Calculated properties

We ran DFT-HSE06 on Na4Ga3Ge3O12Cl sodalite and found that its calculated smallest direct band-gap energy Eg,dir is 5.46 eV. We ran G₀W₀@r²SCAN (with r²SCAN's spin-orbit coupling added) on Hg2P2O7·2H2O (P-1) and found that its calculated direct QP gap (G₀W₀+SOC) is 4.71 eV and its calculated Eg,dir − Eg (G0W0+SOC) is 0.10 eV. We ran derived from G₀W₀@r²SCAN on BaAlSnH (P3m1) and found that its calculated G₀W₀ quasiparticle band gap is 1.19 eV. We ran DFT-r2SCAN on CaSiB5 (P4mm) and found that its formation enthalpy is -0.18 eV/atom.